Task: estimate the r2SCAN result for NaCuTiS3 (Pnma, orthorhombic).
Answer: computed electronic band gap 0.29 eV